At the PBEsol on HSE06 geometries level, the (B_Al–Nᵢ) defect complex in wurtzite aluminum nitride in P6₃mc, hexagonal (charge +1, spin 1, about Cs symmetry, nucleus: Al with 4 N at 1.84 to 1.89 Å, 2.66 Å from the atom with the most spin, mean of 2 alike) (remark: the ground state is unsure) shows an e²qQ/h of ²⁷Al of 11.7 MHz and a net spin within the atom's Voronoi cell of 0.033 electrons.
At the PBEsol on HSE06 geometries level, the point defect Mo_Al in α-alumina in R3̄c, rhombohedral (charge -1, spin 1, about C3 symmetry, nucleus: Al with 6 O at 1.88 to 2.00 Å, 2.53 Å from the atom with the most spin) shows an e²qQ/h of ²⁷Al of -1.24 MHz and a net spin within the atom's Voronoi cell of -0.006 electrons.